tetragonal K$_7$O$_2$IBr$_2$ (space group I4/mmm) was studied in r2SCAN+rVV10, where its quadrupole coupling size (I) equals 15.1 MHz, its highest NQR line (I) equals 4.54 MHz, its field gradient Vzz (Br) equals -1.90 ×10²¹ V/m², its field gradient's asymmetry (Br) equals 0.00, its quadrupole coupling size (Br) equals 14.2 MHz and its highest NQR line (Br) equals 7.09 MHz.

tetragonal Zn$_3$CuNi$_2$ (space group P4/mmm) was studied in r2SCAN meta-GGA, where its quadrupole coupling size (Cu) equals 8.67 MHz and its highest NQR line (Cu) equals 4.33 MHz.